Calculated properties

| formula | symmetry | functional | remark | ΔE_f [eV per atom] |
|---|---|---|---|---|
| Ni2AgAu | P2/m | DFT-LDA | - | 0.21 |
| TaRhRu | P63/mmc | hybrid DFT (HSE06) | - | -0.53 |
| MgScIrGe | F-43m | PET-OMat-S (machine-learned potential) | - | -0.52 |
| Y2Ga2AlBAs6 | C2 | DFT (PBEsol) | - | -0.28 |
| Ba2MgCdZn2Se6 | C2/m | hybrid DFT (HSE06) | doubtful: it includes the strain energy of another functional's geometry | -1.36 |
| Au2ZnCl4 | I-42m | DFT-LDA | doubtful: it includes the strain energy of another functional's geometry | -0.47 |
| Sc4RhPd3 | P4/mmm | r2SCAN+SOC | - | -0.97 |
| Cs3KRb2Au3Cl3 | Cm | PET-MAD-S 1.6 (machine-learned potential) | - | -1.24 |
| Lu3Zn2Ga | P4/mmm | DFT (r2SCAN) | - | -0.47 |
| Zr3Cu3SiGe2 | P-62m | r2SCAN+D3(BJ) | - | -0.62 |
| Tl2SCl6 | Immm | DFT (PBEsol) | - | -0.63 |
| HgGeF6 | R-3 | DFT-LDA | - | -2.25 |
| CsRbHOCl | P1 | SevenNet-l3i5 (machine-learned potential) | - | -1.56 |
| Zr2VB4 | Immm | optB88-vdW | doubtful: it includes the strain energy of another functional's geometry | -0.66 |
| TiNiSi | P63mc | AM05 | doubtful: it includes the strain energy of another functional's geometry | -0.88 |
| AcLaTl2S4 | P2/m | MACE-MPA-0 (machine-learned potential) | - | -1.52 |
| Sc3Pt2Au | P4/mmm | PET-OMat-S (machine-learned potential) | - | -1.09 |
| Fr2LuAgI3Br3 | Fmm2 | OFR2 | - | -1.62 |
| NaInSe2 | P-3m1 | RPA@r2SCAN | - | -1.00 |
| HfSTe | R-3m | r2SCAN+D3(BJ) | - | -1.42 |
| Mg2SeTe | P4/mmm | LAK | - | -0.98 |
| MoPd3 | I4/mmm | DFT (PBEsol) | - | -0.09 |
| LaMgAuAg | R3m | MACE-MPA-0 (machine-learned potential) | - | -0.54 |
| MnPd2In | Fm-3m | r2SCAN-L | - | -0.45 |